{"formula": "HfCrB4", "sg": "Cmmm", "case": "(021) surface", "xc": "r2SCAN", "surface energy γ [J m⁻²]": 2.9}
{"formula": "Si2Se", "sg": "#63", "case": "(010) facet", "xc": "r2SCAN", "surface energy γ [J m⁻²]": 0.0}
{"formula": "alpha-magnesium sulfate", "case": "(011) facet", "xc": "r2SCAN+rVV10", "surface energy γ [J m⁻²]": 0.8}
{"formula": "Cu2AgPS4", "sg": "#82", "case": "(213) facet", "xc": "r2SCAN", "surface energy γ [J m⁻²]": 0.4}
{"formula": "Al2Cu2NbTa", "sg": "#38", "case": "(211) facet", "xc": "r2SCAN", "surface energy γ [J m⁻²]": 2.4}
{"formula": "AlPtSc", "sg": "#62", "case": "(112) facet", "xc": "r2SCAN", "surface energy γ [J m⁻²]": 1.7}
{"formula": "PrPd4Sb2", "sg": "P42/mnm", "case": "(221) surface", "xc": "r2SCAN", "surface energy γ [J m⁻²]": 1.1}
{"formula": "Zn3LaAs3", "sg": "#62", "case": "(100) facet", "xc": "r2SCAN", "surface energy γ [J m⁻²]": 0.5}
{"formula": "SnTe3", "sg": "#11", "case": "(10-2) facet", "xc": "r2SCAN+rVV10", "surface energy γ [J m⁻²]": 0.3}
{"formula": "Fe4ZrHf", "sg": "#216", "case": "(100) facet", "xc": "r2SCAN", "surface energy γ [J m⁻²]": 2.6}
{"formula": "ZnCu2SiTe2S2", "sg": "#5", "case": "(13-1) facet", "xc": "r2SCAN+rVV10", "surface energy γ [J m⁻²]": 0.6}
{"formula": "Ga2Fe3Mn3", "sg": "#187", "case": "(30-31) facet", "xc": "r2SCAN", "surface energy γ [J m⁻²]": 1.6}
{"formula": "NbPt2", "sg": "Immm", "case": "(001) surface", "xc": "r2SCAN", "surface energy γ [J m⁻²]": 2.4}
{"formula": "Li4BiFeTe2O12", "sg": "P1", "case": "(1-10) surface", "xc": "r2SCAN", "remark": "may be polar", "surface energy γ [J m⁻²]": 1.0}
{"formula": "Y3Pd2", "sg": "R-3", "case": "(0001) surface", "xc": "LDA", "surface energy γ [J m⁻²]": 1.2}
{"formula": "Al2Ti5C3", "sg": "#166", "case": "(01-15) facet", "xc": "r2SCAN", "surface energy γ [J m⁻²]": 2.2}